Computed values

Sr2Mo3WS12 (C2)
functional: r2SCAN
remark: doubtful: the cell and its end members may not have kept one structure
mixing energy relative to SrW2S6 and SrMo2S6 in the C2/m structure: -1.058 meV atom⁻¹